formula & space group & method & remark & G/A (ballistic) across (001) [×10¹⁵ S/m²] & G/A (ballistic) across (100) [×10¹⁵ S/m²] & G/A (ballistic) across (110) [×10¹⁵ S/m²] & G/A (ballistic) across (101) [×10¹⁵ S/m²] & G/A (ballistic) across (111) [×10¹⁵ S/m²] & ⟨G/A⟩ in the ballistic limit, averaged over all plane normals [×10¹⁵ S/m²] \\
\hline
tetragonal Lu-Au-In compound Lu2Au2In & P4/mbm & r2SCAN with spin–orbit coupling & not checked against measurements; the lattice has imaginary phonons at 295 K in one or more functionals & 0.630 & 0.269 & 0.260 & 0.599 & 0.573 & 0.438 \\